Within BLYP, the (10-10) surface of Ca3NiAl3Si2 (P-62m) (11.8 Å film) is found to have an electron work function of 2.13 eV. Within MACE-MPA-0 (machine-learned potential), a neutral Cu vacancy in Pt9Cu2Ga (P4/mmm) (48-atom cell, from the pure elements) is found to have a formation energy of 1.23 eV. Within CHGNet 0.3.0 (machine-learned potential), the (001) surface of IrInO4 (#14) (slab thickness = 7.8 Å) is found to have a specific surface energy of 0.84 J m-2. FeRh5Pt4 (#123) was studied in PBEsol (remark: not the ground state), where its elastic constant C13 equals 208.0 GPa, its elastic constant C33 equals 393.3 GPa, its elastic constant C44 equals 150.8 GPa, its maximum spin magnetic moment on a single atom equals 2.423 Bohr magnetons, its VRH Poisson's ratio equals 0.299 and its polycrystalline P-wave velocity equals 5.221 km s⁻¹. Pt4In3Ga (#69) was studied in r2SCAN (remark: doubtful: the cells may differ in a second way, such as a distortion that only some of them made, so their differences needn't come from the stated change), where its lattice parameter a equals 6.476 angstrom and its unit-cell edge length b equals 6.261 angstrom. Within r2SCAN, the (010) surface of ZnBi2O4 (#12) (slab thickness = 5.1 Å) is found to have an ionization potential (IP) of 5.13 eV. Within SOGGA, the (110) surface of BaPdO3 (#12) (slab thickness = 9.7 Å) is found to have an ionization potential (IP) of 3.60 eV. Within BEEF-vdW, a sheet of YBiO2I2 (#99) (1-layer) is found to have a cleavage energy E_cl of 0.18 J m-2. A substitutional Ga impurity at the Cu site (Ga_Cu) (site 1 of 2) in pseudolyonsite (copper(II) orthovanadate) (1 in every 6 substituted) was studied in r2SCAN (remark: not the ground state), where its net μ_spin per cell equals 4 Bohr magnetons and its maximum spin magnetic moment on a single atom equals 0.621 Bohr magnetons. A substitutional Bi impurity at the Pt site (Bi_Pt) (site 1 of 2) in D024 TiPt3 (1 in every 24 substituted) was studied in rMS-RPBEl (remark: doubtful: it includes the strain energy of another functional's geometry), where its substitution energy E_sub equals 3.18 eV. The (001) surface of lanthanum diarsenide (#14) (slab thickness = 5.1 Å) was studied in r2SCAN, where its specific surface energy equals 0.98 J m-2. Within optPBE-vdW, a neutral vacant Mg site (Va_Mg) (next to 10 Mg and 2 Zr) in Mg14ZrNi (#187) (32-site supercell) is found to have a DOS near E_F (about ±0.4 eV) of 0.542 states/eV per atom.